Calculated properties

formula & symmetry & system & method & remark & result \\
\hline
Br6MnV2 & C2/m & nanosheet, 1 monolayer & HSE06 & not the ground state; doubtful & hole mass (harmonic mean over directions) 5.979 m_e \\
Cd2MgO8Zn5 & Pm & - & mBJ & - & hole mass (harmonic mean over directions) 1.141 m_e \\
Cs4TeSe5 & Cm & - & PBEsol & - & hole mass (harmonic mean over directions) 1.270 m_e; energy of mixing from Cs2Te3 and Cs2Se3 in the Cmc21 structure -25.70 meV/atom \\
BaCaS4Sr2 & Cmmm & - & GAM & - & hole mass (harmonic mean over directions) 0.612 m_e; shear modulus (Hill average) 30.44 GPa; Young's modulus (Hill average) 75.06 GPa; highest zone-centre vibration of the computed cell 244.6 cm⁻¹; energy of mixing from Sr3CaS4 and Ba3CaS4 in the Cmmm structure -0.471 meV/atom; Poisson's ratio (Hill average) 0.233 \\
F6InRh & C2/m & nanosheet, 1 monolayer & rVV10 & - & hole mass (harmonic mean over directions) 5.099 m_e \\
BaAs & P-62m & - & r²SCAN & - & hole mass (harmonic mean over directions) 0.758 m_e \\
Br2Cl4K2S & I4/m & - & MS1 & - & hole mass (harmonic mean over directions) 1.542 m_e \\
MgTl2SiSe4 & I-42m & - & HSEsol & - & hole mass (harmonic mean over directions) 0.552 m_e \\
Mg2CdHgSe4 & Cm & - & OFR2 & - & hole mass (harmonic mean over directions) 0.325 m_e \\
AlBInP3 & P3m1 & - & r2SCAN+D4 & - & hole mass (harmonic mean over directions) 0.276 m_e \\
Bi7O4S8Sc & I4mm & - & rev-vdW-DF2 & - & hole mass (harmonic mean over directions) 0.238 m_e; energy of mixing from Bi2OS2 and Sc2OS2 in the P4/nmm structure -3.584 meV/atom \\
BiPSr2Zn & P21/m & - & r²SCAN & - & hole mass (harmonic mean over directions) 0.122 m_e \\
BiGaNi2Ti2 & I-42d & - & PBEsol & - & hole mass (harmonic mean over directions) 0.946 m_e \\
Ba5OS5Sr & Cm & - & r2SCAN+D3(BJ)-ATM & - & hole mass (harmonic mean over directions) 0.659 m_e; energy of mixing from Ba5SrO6 and Ba5SrS6 in the C2/m structure 61.48 meV/atom \\
As4Ca4CsKRb2 & I4mm & - & PBEsol & - & hole mass (harmonic mean over directions) 1.136 m_e; shear modulus (Hill average) 10.85 GPa; Young's modulus (Hill average) 28.08 GPa; highest zone-centre vibration of the computed cell 247.4 cm⁻¹; median energy of the optical transitions 3.627 eV; energy of mixing from CsRbCa2As2 and KRbCa2As2 in the P4mm structure 0.485 meV/atom \\
FH5K3Sc & P1 & - & r2SCAN+rVV10 & doubtful & hole mass (harmonic mean over directions) 2.045 m_e \\
C4Cs3O4Rb & Amm2 & - & vdW-DF-C09 & doubtful & hole mass (harmonic mean over directions) 3.661 m_e \\
Al2PbS4 & P4/nbm & - & r²SCAN & - & hole mass (harmonic mean over directions) 0.446 m_e \\
Al3GaIn3N7 & Cm & - & PBEsol & - & hole mass (harmonic mean over directions) 0.867 m_e; energy of mixing from In4Al3N7 and Ga4Al3N7 in the Imm2 structure 16.75 meV/atom \\
TlHF2 & C2/m & - & PBEsol & doubtful & hole mass (harmonic mean over directions) 3.092 m_e \\
BiIn3S6Sb2 & Cm & - & vdW-DF2 & - & hole mass (harmonic mean over directions) 0.677 m_e; energy of mixing from InBiS2 and InSbS2 in the R3m structure -2.594 meV/atom \\
digallium pentatelluride & C2/m & - & LDA & doubtful: the gap is so narrow that the bands may be inverted & hole mass (harmonic mean over directions) 0.214 m_e \\
Bi2BrIO2 & P4mm & nanosheet, 1 monolayer & r2SCAN+D3(BJ) & - & hole mass (harmonic mean over directions) 0.458 m_e \\
Ag2GeIn2O6 & C2/m & - & r²SCAN & - & hole mass (harmonic mean over directions) 1.698 m_e; shear modulus (Hill average) 30.47 GPa; Young's modulus (Hill average) 82.24 GPa; Poisson's ratio (Hill average) 0.350; longitudinal speed of sound in a polycrystal 4.558 km/s; transverse speed of sound in a polycrystal 2.192 km/s \\